[RPBE//r2SCAN+rVV10] α-cristobalite SiO2(101) with 4.9 F per nm², ligand transfer F* + CH3COOH → CH3COO* + HF, which hands CH3COO to a top Si atom (originally bonded to 3 O and 1 F), 1.63 nm² cell (remark: not checked against measurements): adsorption energy of the reactant in the initial state, negative when bound = 0.10 eV, ΔE (separated reactants → separated products) = 0.75 eV, reaction energy before product desorption, relative to the separated reactants = 0.64 eV, energy change on desorption of the gaseous product = 0.12 eV
[HSE06-D3(BJ)//r2SCAN+rVV10] bare Si(111)-(2×2) surface with adatoms, reaction H2Se(g) → SeH* + H* (dissociative adsorption; SeH goes to the Si adatom and H to the Si rest atom) at an adatom and the nearest rest atom (bare Si and bare Si), 1.54 nm² cell (remark: not checked against measurements; its electronic state is in doubt; the surface has already gained unpaired spins): ΔE_ads before reaction (negative if bound) = -0.58 eV